Calculated properties

Crystal; Functional; Remark; Terrace hopping barrier, upper terrace [eV]; Activation energy for adatom hopping along the foot of the step [eV]; Downhill hopping barrier across the step, from the upper edge [eV]; ES barrier for descent by hopping, E_saddle(step) − E_saddle(terrace) [eV]; Push-out barrier for step descent, from the upper edge [eV]; ES barrier for descent by exchange, E_saddle(step) − E_saddle(terrace) [eV]
Zn adatom at a close-packed Rh(100) step; r²SCAN+rVV10; "this method missed its lab check on barriers; the program warned about an electronic state; the slab's magnetism may be an artefact"; 0.680; 0.512; 0.913; 0.314; 1.343; 0.744